Task: estimate the HSE06 hybrid DFT result for a H–vacancy defect pair (H_i–V_Mo) in 2H-MoS2 in P63/mmc (2H structure with measured lattice constants, Cs-symmetric defect in charge state -3) (remark: the structure may be metastable in r2SCAN).
Answer: H–S bond length at the defect 1.351 Å